HSE06 on r2SCAN geometries gives an In atom (bonded to 6 O at 2.08 to 2.45 Å) in a-InGaZnO4 (defect-free, quenched sample 3) (remark: such values missed their lab check, which had only other elements; a learned potential made the glass) a ¹¹⁵In C_Q of 249 MHz.

HSE06 on r2SCAN geometries predicts that an In atom (with a share of the trapped electrons; neighbours O at 2.09, 2.14, 2.14 and 2.28 Å; nearest metal In at 3.08 Å; 1.81 Å from the defect) at an O vacancy holding one H (charge -1; as H on metal; the missing O was bonded to 3 In; nearest metals In at 1.8 Å, In at 1.9 Å, In at 2.2 Å, In at 3.5 Å and In at 3.5 Å) in a-In2O3 (remark: such values missed their lab check, which had only other elements; a learned potential made the glass; it may ionize in a larger cell; metals trap two of the electrons, and in HSE06 such forms are almost never as stable as charge +1) has a ¹¹⁵In C_Q of -224 MHz and a quadrupolar asymmetry parameter η_Q of 0.80.

LAK on r2SCAN geometries predicts that an In atom (bonded to 6 O; 2.82 Å from the defect) at interstitial H (charge -1; as a hydroxyl; nearest metals In at 2.6 Å, Ga at 2.6 Å, Ga at 2.8 Å, In at 2.8 Å and In at 3.1 Å) in a-In–Ga–Zn–O with cation ratio In:Ga:Zn = 10:1:1 (remark: such values missed their lab check, which had only other elements; a learned potential made the glass; it may ionize in a larger cell; metals trap two of the electrons, and in HSE06 such forms are almost never as stable as charge +1; includes a lasting rearrangement of the glass) has a ¹¹⁵In C_Q of 186 MHz.

HSE06 on r2SCAN geometries predicts that an In atom (bonded to 6 O; to 5 O without the defect; 3.51 Å from the defect) at interstitial H (charge -1; as H on metal; nearest metals In at 1.9 Å, In at 2.0 Å, In at 2.2 Å, Zn at 2.9 Å and In at 3.5 Å) in a-In–Ga–Zn–O with cation ratio In:Ga:Zn = 5:1:6 (remark: such values missed their lab check, which had only other elements; a learned potential made the glass; usually not the lowest form at this charge; includes a lasting rearrangement of the glass; the sign means little, as η is near 1) has a ¹¹⁵In C_Q of 121 MHz.